First-principles data

crystal  symmetry  system  method  remark  formation energy [eV]
Pb4SnS4Se  C2/m  neutral Pb vacancy (next to 6 S), 30-atom cell, from the pure elements  r2SCAN  -  1.84
PtSeTe  P3m1, #156  neutral selenium vacancy (site 2 of 4), relative to the pure elements, supercell of 36 atoms  r²SCAN+rVV10  -  1.89
Ag2Ti2HfS6  P-31m, #162  neutral antisite sulfur on the silver sublattice, relative to the pure elements, supercell of 33 atoms  r2SCAN  -  1.12
Ca2Pt2Pd2P3  I-4m2, #119  neutral phosphorus vacancy (5-fold site), relative to the pure elements, supercell of 36 atoms  PBEsol  doubtful: it relaxed to a cell whose proportions differ from the given one's by over 8%  2.78
BaCaGa2Si2  P63/mmc, #194  neutral antisite silicon on the gallium sublattice, relative to the pure elements, supercell of 36 atoms  r²SCAN+SOC  -  0.43
NiAl7  Fm-3m, #225  neutral aluminum vacancy (next to 12 Al), in the aluminum-rich limit, using a cell of 64 atoms  SevenNet-l3i5 (machine-learned potential)  -  -0.25
V2Al3  C2/m  neutral Al-on-V antisite, 30-atom cell, V-rich  PET-OMat-S (machine-learned potential)  -  0.98
VAu  P4/nmm  neutral Au-on-V antisite, 32-atom cell, V-rich  r2SCAN  -  0.25